Calculated properties

- surface reaction H2O_ads + Cl_ads → HCl_ads + OH_ads on Ru/Si-terminated CsCl-structure RuSi(110): r2SCAN+rVV10//rev-vdW-DF2 (remark: not checked against measurements) reaction energy relative to isolated adsorbed species, without coadsorbate interactions 0.62 eV
- cubic rocksalt (B1) AlN with magnesium and silicon substituting 4.17% and 4.17% of the cations, respectively, stress-free, one quasi-random Al44Mg2Si2N48 cell: DFT-LDA (remark: the same calculation in r2SCAN+rVV10 missed its lab check) energy difference from the wurtzite phase, E − E_wurtzite 207.1 meV per formula unit